Simulation summary

r2SCAN meta-GGA run on K₂NbO₃(OH) (P2/c) finished: magnetization M = 0.0 μ_B/atom
r2SCAN meta-GGA run on CaDyS₂ (Fd3̄m) finished: shear modulus = 53 GPa, elastic modulus = 131 GPa